With ωB97M-V/SMD//B3LYP-D4, we obtain for the aqueous reaction of the OH⁻ ion with B(OH)2-OSi(OH)3 (a model cluster for borosilicate glass) that breaks the B–O bond (6 extra explicit H2O, [etchant] = 1 M, associative pathway) (remark: this method missed its lab check) an electronic energy of the reactant complex relative to the isolated reactants of -97.6 kJ/mol, a ΔE_elec of TS1 (B-O formation) vs. separated reactants of -74.9 kJ/mol, an electronic energy ΔE of the first intermediate (an adduct) with the separated reactants as zero of -79.2 kJ/mol, an E_el(TS2, 2 H transfers) − E_el(separated reactants) of -63.7 kJ/mol, a ΔE_elec of INT2 (adduct) vs. separated reactants of -121.2 kJ/mol and an electronic energy of the boron–oxygen bond cleavage transition state (TS3) referenced to the infinitely separated reactants of -79.8 kJ/mol.

Calculations on the Hf-N bond-breaking reaction in wet etching of an oxidized hafnium nitride surface (modeled as the cluster HfF3-NH2) by aqueous HF (explicit solvation by 3 further H2O, 1 mol dm⁻³ etchant, mechanism in which the metal first coordinates the new ligand) with ωB97M-V/SMD//B3LYP-D4 (remark: this method missed its lab check; includes the metal's uptake of water; the metal may hold too few waters) yield an electronic energy of the reactant complex relative to the isolated reactants of -215.0 kJ/mol, a relative electronic energy of TS1 (Hf–F formation and H transfer, separated reactants set to zero) of -180.2 kJ/mol, an E_el(intermediate) − E_el(separated reactants) with the bond intact and a new non-H2O ligand on the metal of -262.1 kJ/mol, a ΔE_elec of the Hf–N bond-breaking transition state TS2 vs. separated reactants of -222.0 kJ/mol and a product complex (PC) electronic energy relative to infinitely separated reactants of -273.1 kJ/mol.

Calculations on the B-O hydrolysis step in the dissolution of borosilicate glass by liquid water (cluster model B(OH)2-OSi(OH)3) (no extra explicit waters, [etchant] = 1 mol/L, direct path with no adduct formed) with ωB97M-V/SMD//B3LYP-D4 (remark: this method missed its lab check) yield an electronic energy of the reactant complex relative to the isolated reactants of -23.6 kJ/mol, an electronic energy of the transition state relative to the separated reactants (B-O forms, B-O breaks and H transfer) of 102.7 kJ/mol and a product complex (PC) electronic energy relative to infinitely separated reactants of -23.0 kJ/mol.

Calculations on the reaction of H3O⁺(aq) with the SiO2 model cluster SiF3-OSi(OH)3 that hydrolyzes the Si–O bond (no additional explicit H2O molecules, 1 mol/L etchant, associative route) with ωB97M-V/SMD//B3LYP-D4 (remark: this method missed its lab check; with so few waters the separated reactants lie too high, so the etchant seems too reactive) yield an electronic energy of the reactant complex relative to the isolated reactants of -33.4 kJ/mol, a relative electronic energy of TS1 (Si–O formation and H transfer, separated reactants set to zero) of 71.0 kJ/mol, an electronic energy of the intermediate (IM, adduct) relative to the separated-reactant asymptote of 21.9 kJ/mol, an electronic energy of TS2 (Si-O bond cleavage and H transfer) relative to the separated reactants of 40.5 kJ/mol and a product complex (PC) electronic energy relative to infinitely separated reactants of 18.9 kJ/mol.

Calculations on Si–O bond cleavage in the low-k organosilicate cluster model Si(CH3)(OH)2–OSi(OH)3 by HF2⁻ with NH4⁺ in aqueous solution (with 3 extra water molecules treated explicitly, 1 mol L⁻¹ preassembled etchant, via an associative pathway) with ωB97M-V/SMD//B3LYP-D4 (remark: this method missed its lab check) yield an electronic energy of the reactant complex relative to the isolated reactants of -74.5 kJ/mol, an electronic energy of TS1 (Si–F bond formation and 2 H transfers) relative to the separated reactants of -24.3 kJ/mol, an electronic energy ΔE of the first intermediate (an adduct) with the separated reactants as zero of -57.8 kJ/mol, an E_el(TS2, H transfer) − E_el(separated reactants) of -22.6 kJ/mol, a ΔE_elec of INT2 (adduct) vs. separated reactants of -45.7 kJ/mol and an electronic energy ΔE of the third TS (transfer of H) measured from the isolated reactants of -31.5 kJ/mol.

Calculations on the aqueous cleavage of the Si-Si bond of Si(OH)-Si at a corner of a ten-atom cage cut from silicon and capped with H, as on a (111) face (a cluster model of silicon) by F⁻ with NH4⁺ (with 3 extra water molecules treated explicitly, 1 mol L⁻¹ preassembled etchant, via an associative pathway) with ωB97M-V/SMD//B3LYP-D4 (remark: this method missed its lab check) yield an electronic energy of the reactant complex relative to the isolated reactants of -50.0 kJ/mol, a ΔE_elec of TS1 (Si-F formation) vs. separated reactants of -22.6 kJ/mol, an electronic energy ΔE of the first intermediate (an adduct) with the separated reactants as zero of -33.6 kJ/mol, an electronic energy of IM2 (bond cleaved, new group attached to the centre) with respect to the isolated reactants of -20.3 kJ/mol, an electronic energy ΔE of the third TS (transfer of H) measured from the isolated reactants of 16.7 kJ/mol and a product complex (PC) electronic energy relative to infinitely separated reactants of -97.9 kJ/mol.

Calculations on the aqueous cleavage of the Si-Si bond of SiH(OSiH3)(SiH3)-SiH3 (a cluster model of silicon's native oxide) by acid hydrolysis with H3O⁺ (3 additional explicit water molecules, 1 M etchant, direct pathway without adduct formation) with ωB97M-V/SMD//B3LYP-D4 (remark: this method missed its lab check; probably too high, as the hydronium must stay beside the bond) yield an electronic energy of the reactant complex relative to the isolated reactants of -24.8 kJ/mol, an electronic energy of the transition state relative to the separated reactants (Si-O forms, Si-Si breaks and 2 H transfers) of 98.1 kJ/mol and a product complex (PC) electronic energy relative to infinitely separated reactants of -110.8 kJ/mol.

With ωB97M-V/SMD//B3LYP-D4, we obtain for H3O⁺-assisted cleavage of the Ge-F bond of Ge(OH)3-F by HF in aqueous solution (with 3 extra water molecules treated explicitly, 1 mol L⁻¹ preassembled etchant, via an associative pathway) (remark: this method missed its lab check) an electronic energy of the reactant complex relative to the isolated reactants of -44.0 kJ/mol, a relative electronic energy of TS1 (Ge–F formation and H transfer, separated reactants set to zero) of -39.1 kJ/mol, an electronic energy of the intermediate (IM, adduct) relative to the separated-reactant asymptote of -78.8 kJ/mol, an electronic energy of TS2 (Ge-F bond cleavage and H transfer) relative to the separated reactants of -39.0 kJ/mol and a product complex (PC) electronic energy relative to infinitely separated reactants of -44.2 kJ/mol.

Calculations on the aqueous cleavage of the Si-N bond of SiF2-NH in the ring SiF2NH(SiH2NH) (a cluster model of silicon nitride) by acid hydrolysis with H3O⁺ (3 further explicit waters, etchant at 1 mol/L, direct path with no adduct) with ωB97M-V/SMD//B3LYP-D4 (remark: this method missed its lab check) yield an electronic energy of the reactant complex relative to the isolated reactants of -28.4 kJ/mol and a product complex (PC) electronic energy relative to infinitely separated reactants of -181.3 kJ/mol.

With ωB97M-V/SMD//B3LYP-D4, we obtain for aqueous H2O2 with F⁻ oxidizing the Ge-Ge bond of the germanium model cluster GeH(GeH3)2-GeH3 (3 more explicit waters, c(etchant) = 1 mol/L, etchant preassembled, oxidation in one step) (remark: this method missed its lab check) an electronic energy of the reactant complex relative to the isolated reactants of -28.8 kJ/mol, an electronic energy of the transition state relative to the separated reactants (2 Ge-O bonds form, Ge-Ge breaks, O-O breaks and H transfer) of 113.7 kJ/mol and a product complex (PC) electronic energy relative to infinitely separated reactants of -370.8 kJ/mol.

Calculations on the aqueous cleavage of the Si-O bond of Si(CH=CH2)(CH3)2-OSiH3 (a cluster model of a silylated oxide or low-k film) by H3PO4 (3 additional explicit water molecules, 1 M etchant, direct pathway without adduct formation) with ωB97M-V/SMD//B3LYP-D4 (remark: this method missed its lab check) yield an electronic energy of the reactant complex relative to the isolated reactants of -38.3 kJ/mol, an electronic energy of the transition state relative to the separated reactants (Si-O forms, Si-O breaks and 3 H transfers) of 39.4 kJ/mol and a product complex (PC) electronic energy relative to infinitely separated reactants of -43.7 kJ/mol.